Relaxed structures from a DFT study of Si on In's site next to interstitial O in In2O3 (Ia-3)

They can include metastable forms, forms that only their symmetry keeps from distorting, and reference structures, such as a clean host or a free molecule. Many lattices were held, and may come from another functional. Learned potentials proposed many of the starting structures, and made any amorphous part.

A supercell with the defect (31 In, 49 O and 1 Si atoms, charge +2, net moment 1 μB), relaxed in r2SCAN:
81
Lattice="0 10.157 0 0 0 -10.157 -10.157 0 0" pbc="T T T"
In -10.141 5.039 -10.097
In -2.522 7.238 -10.147
In -5.052 10.027 -10.085
In -0.037 10.146 -10.141
Si -2.298 2.246 -9.953
O -6.41 1.305 -9.216
O -8.714 6.41 -9.174
O -1.426 8.827 -9.174
O -3.505 1.027 -9.067
O -3.251 3.487 -9.094
O -1.077 1.634 -8.882
O -9.099 3.626 -8.785
O -6.3 4.069 -8.769
O -4.095 6.398 -8.835
O -6.054 8.678 -8.808
O -1.313 6.06 -8.706
O -8.824 9.216 -8.734
In -4.98 2.497 -8.008
In -10.133 7.619 -7.935
In -7.268 -0.001 -7.612
In -2.2 0.011 -7.639
In -7.921 5.064 -7.619
In -2.828 5.072 -7.593
In -0.005 2.587 -7.253
In -5.069 7.592 -7.285
O -3.759 9.238 -6.567
O -8.833 0.981 -6.524
O -6.01 1.428 -6.457
O -4.097 3.653 -6.454
O -6.417 6.054 -6.536
O -1.33 4.122 -6.424
O -9.18 6.5 -6.407
O -0.977 8.752 -6.415
O -1.443 1.346 -6.083
O -3.642 6.446 -6.072
O -6.499 8.817 -6.056
O -8.751 3.755 -6.035
In -10.155 0.004 -5.081
In -7.66 2.192 -5.112
In -2.542 2.879 -5.063
In -5.092 5.114 -5.132
In -7.63 7.29 -5.088
In -2.533 7.976 -5.096
In -5.088 10.154 -5.087
In -10.155 5.093 -5.043
O -6.585 3.8 -4.196
O -1.446 6.437 -4.096
O -8.742 8.822 -4.104
O -3.657 1.349 -4.024
O -6.061 6.511 -3.762
O -4.098 8.741 -3.757
O -6.465 0.985 -3.702
O -9.245 1.433 -3.706
O -3.775 4.141 -3.717
O -1.025 3.658 -3.619
O -8.838 6.06 -3.642
O -1.315 9.216 -3.613
In -5.2 2.64 -3.075
In -0.011 7.596 -2.867
In -7.983 -0.001 -2.543
In -7.323 5.097 -2.545
In -2.24 5.076 -2.549
In -2.849 10.112 -2.535
In -5.104 7.616 -2.232
In -0.036 2.528 -2.124
O -4.367 1.447 -1.425
O -6.083 3.658 -1.406
O -8.845 4.092 -1.402
O -3.748 6.023 -1.424
O -6.417 9.213 -1.424
O -0.981 6.395 -1.329
O -9.234 8.732 -1.333
O -1.624 1.048 -1.122
O -3.631 2.528 -1.03
O -6.515 6.433 -0.991
O -3.651 8.794 -0.993
O -8.797 1.319 -0.937
O -1.408 3.501 -0.662
In -5.101 5.076 -0.057
In -7.587 2.849 -0.013
In -7.646 7.957 -0.014

A supercell with the defect (31 In, 49 O and 1 Si atoms, charge +2, net moment 1 μB), relaxed in HSE06:
81
Lattice="0 10.157 0 0 0 -10.157 -10.157 0 0" pbc="T T T"
In -10.143 5.032 -10.092
In -2.521 7.235 -10.146
In -5.05 10.015 -10.073
In -0.038 10.14 -10.142
Si -2.283 2.242 -9.921
O -6.397 1.306 -9.212
O -8.715 6.407 -9.169
O -1.423 8.819 -9.17
O -3.499 1.015 -9.069
O -3.231 3.463 -9.069
O -1.066 1.607 -8.865
O -9.091 3.622 -8.778
O -6.296 4.068 -8.787
O -4.087 6.39 -8.843
O -6.057 8.671 -8.809
O -1.31 6.061 -8.703
O -8.822 9.211 -8.733
In -4.971 2.507 -8.007
In -10.132 7.615 -7.933
In -7.267 0.002 -7.612
In -2.198 0.004 -7.637
In -7.922 5.063 -7.62
In -2.824 5.051 -7.599
In -5.067 7.587 -7.289
In -0.006 2.586 -7.246
O -3.759 9.232 -6.569
O -8.832 0.985 -6.52
O -6.009 1.425 -6.462
O -6.416 6.058 -6.544
O -4.097 3.652 -6.441
O -1.328 4.113 -6.411
O -9.172 6.502 -6.404
O -0.978 8.755 -6.414
O -1.447 1.343 -6.078
O -3.641 6.444 -6.085
O -6.496 8.818 -6.064
O -8.756 3.755 -6.038
In -10.154 0.005 -5.078
In -7.666 2.192 -5.116
In -2.544 2.877 -5.056
In -5.093 5.119 -5.14
In -7.631 7.296 -5.092
In -2.531 7.972 -5.107
In -5.087 10.155 -5.091
In -10.153 5.094 -5.044
O -6.592 3.806 -4.206
O -1.443 6.442 -4.099
O -8.739 8.825 -4.097
O -3.662 1.349 -3.999
O -6.071 6.516 -3.769
O -4.089 8.744 -3.765
O -6.469 0.993 -3.712
O -9.25 1.435 -3.701
O -3.781 4.143 -3.723
O -1.036 3.668 -3.602
O -8.843 6.066 -3.642
O -1.31 9.202 -3.617
In -5.214 2.652 -3.098
In -0.008 7.594 -2.864
In -7.328 5.1 -2.551
In -2.252 5.101 -2.57
In -7.986 0.003 -2.543
In -2.834 10.097 -2.543
In -5.112 7.628 -2.242
In -0.036 2.537 -2.113
O -4.385 1.508 -1.397
O -6.083 3.669 -1.417
O -8.838 4.091 -1.393
O -3.756 6.04 -1.432
O -6.417 9.216 -1.422
O -0.994 6.386 -1.33
O -9.232 8.731 -1.332
O -1.634 1.034 -1.115
O -3.63 2.517 -1.036
O -6.527 6.445 -1.008
O -3.656 8.804 -1.002
O -8.801 1.317 -0.94
O -1.382 3.473 -0.634
In -5.122 5.105 -0.068
In -7.584 2.848 -0.013
In -7.652 7.958 -0.012

A supercell with the defect (31 In, 49 O and 1 Si atoms, charge +2, net moment 1 μB), relaxed in PBEsol:
81
Lattice="0 10.157 0 0 0 -10.157 -10.157 0 0" pbc="T T T"
In -10.139 5.042 -10.095
In -2.521 7.237 -10.145
In -5.055 10.034 -10.093
In -0.035 10.146 -10.141
Si -2.307 2.239 -9.957
O -6.41 1.307 -9.213
O -8.713 6.411 -9.17
O -1.422 8.824 -9.171
O -3.506 1.026 -9.063
O -3.25 3.492 -9.078
O -1.07 1.625 -8.882
O -9.097 3.627 -8.785
O -6.301 4.066 -8.773
O -4.09 6.397 -8.834
O -6.054 8.682 -8.811
O -1.309 6.063 -8.705
O -8.821 9.213 -8.737
In -4.979 2.498 -8.009
In -10.13 7.621 -7.934
In -7.265 0 -7.614
In -2.199 0.01 -7.639
In -7.921 5.063 -7.619
In -2.826 5.074 -7.589
In -0.006 2.585 -7.253
In -5.067 7.592 -7.288
O -3.756 9.231 -6.563
O -8.833 0.982 -6.526
O -6.009 1.427 -6.46
O -4.094 3.656 -6.452
O -6.415 6.056 -6.535
O -1.329 4.118 -6.42
O -9.175 6.495 -6.408
O -0.978 8.755 -6.415
O -1.441 1.346 -6.086
O -3.642 6.446 -6.072
O -6.496 8.815 -6.062
O -8.753 3.754 -6.038
In 0 0.005 -5.081
In -7.662 2.19 -5.114
In -2.541 2.878 -5.062
In -5.092 5.114 -5.13
In -7.63 7.29 -5.089
In -2.533 7.979 -5.093
In -5.087 10.153 -5.09
In -10.154 5.093 -5.042
O -6.586 3.801 -4.2
O -1.446 6.435 -4.093
O -8.748 8.82 -4.103
O -3.661 1.348 -4.034
O -6.065 6.509 -3.761
O -4.098 8.745 -3.754
O -6.469 0.982 -3.711
O -9.247 1.432 -3.706
O -3.774 4.136 -3.717
O -1.024 3.659 -3.619
O -8.837 6.064 -3.643
O -1.32 9.214 -3.615
In -5.203 2.634 -3.075
In -0.015 7.597 -2.867
In -7.322 5.097 -2.546
In -2.238 5.073 -2.546
In -2.854 10.117 -2.534
In -7.988 10.156 -2.546
In -5.103 7.617 -2.229
In -0.039 2.525 -2.12
O -4.356 1.444 -1.435
O -6.087 3.661 -1.408
O -8.846 4.09 -1.398
O -3.748 6.024 -1.422
O -6.42 9.21 -1.426
O -0.984 6.395 -1.328
O -9.233 8.735 -1.334
O -1.615 1.049 -1.128
O -3.636 2.539 -1.014
O -6.514 6.433 -0.994
O -3.653 8.792 -0.992
O -8.795 1.319 -0.94
O -1.41 3.51 -0.662
In -5.101 5.075 -0.058
In -7.587 2.85 -0.014
In -7.646 7.958 -0.016

A supercell with the defect (31 In, 49 O and 1 Si atoms, charge +2, net moment 1 μB), relaxed in RPBE:
81
Lattice="0 10.157 0 0 0 -10.157 -10.157 0 0" pbc="T T T"
In -10.13 5.044 -10.095
In -2.516 7.236 -10.143
In -5.048 10.025 -10.086
In -0.041 10.151 -10.139
Si -2.315 2.258 -9.969
O -6.419 1.296 -9.217
O -8.698 6.406 -9.171
O -1.435 8.834 -9.173
O -3.506 1.041 -9.066
O -3.26 3.517 -9.101
O -1.074 1.657 -8.899
O -9.097 3.614 -8.794
O -6.296 4.065 -8.756
O -4.092 6.411 -8.834
O -6.055 8.667 -8.815
O -1.299 6.059 -8.693
O -8.829 9.22 -8.728
In -4.977 2.49 -8.009
In -10.125 7.623 -7.932
In -7.266 0 -7.615
In -2.202 0.017 -7.642
In -7.916 5.059 -7.618
In -2.829 5.083 -7.585
In -0.009 2.589 -7.256
In -5.065 7.593 -7.285
O -3.768 9.244 -6.582
O -8.844 0.978 -6.543
O -6.009 1.44 -6.452
O -6.408 6.053 -6.542
O -4.097 3.646 -6.449
O -1.326 4.126 -6.431
O -9.179 6.503 -6.401
O -0.979 8.746 -6.41
O -1.452 1.342 -6.086
O -3.632 6.445 -6.062
O -6.508 8.82 -6.057
O -8.745 3.759 -6.036
In -10.156 0.005 -5.084
In -7.665 2.186 -5.116
In -2.541 2.88 -5.063
In -5.089 5.114 -5.126
In -7.628 7.287 -5.086
In -2.53 7.98 -5.087
In -5.087 10.151 -5.089
In -10.155 5.093 -5.037
O -6.599 3.808 -4.205
O -1.459 6.426 -4.086
O -8.738 8.824 -4.108
O -3.651 1.342 -4.043
O -6.058 6.518 -3.762
O -4.1 8.733 -3.758
O -6.466 0.974 -3.702
O -9.249 1.44 -3.715
O -3.775 4.141 -3.704
O -1.015 3.642 -3.632
O -8.839 6.06 -3.628
O -1.309 9.226 -3.6
In -5.206 2.632 -3.084
In -0.017 7.596 -2.866
In -2.225 5.05 -2.523
In -7.318 5.096 -2.539
In -2.856 10.122 -2.534
In -7.987 10.151 -2.544
In -5.096 7.608 -2.221
In -0.041 2.514 -2.124
O -4.378 1.431 -1.437
O -6.086 3.646 -1.404
O -8.854 4.088 -1.413
O -3.746 6.015 -1.426
O -6.41 9.211 -1.436
O -0.972 6.406 -1.319
O -9.241 8.727 -1.326
O -1.615 1.064 -1.137
O -3.647 2.546 -1.036
O -6.513 6.42 -0.979
O -3.635 8.794 -0.987
O -8.785 1.31 -0.937
O -1.434 3.538 -0.683
In -7.583 2.845 -0.016
In -5.082 5.055 -0.049
In -7.645 7.957 -0.019
